formula	space group	case	theory	result
ZnCd$_{7}$S$_{6}$Se$_{2}$	P3m1, No. 156	-	TASK	computed lowest direct band-gap energy E$_{dir}$ 2.262 eV
Sr2GeO2Te2	C2/m	at 1.5 GPa	hybrid DFT (HSE06)	volume 22.5 A^3/atom
NiCu$_{3}$V$_{12}$	I4/mmm, No. 139	lattice fixed to that of Ti$_{12}$Cu$_{3}$Ni	DFT (LDA)	density of states N(E) averaged over approximately E$_{F}$ ± 0.4 eV 1.671 states/eV per atom
AgPd$_{4}$Mo	Pmmm, No. 47	(010) in-plane biaxial strain of +2.4%, no out-of-plane cell relaxation	DFT-PBEsol	density of states N(E) averaged over approximately E$_{F}$ ± 0.2 eV 0.604 states/eV per atom; strain energy per atom 20.97 meV per atom; ⟨σ$_{∥}$⟩ (tension positive) 8.867 GPa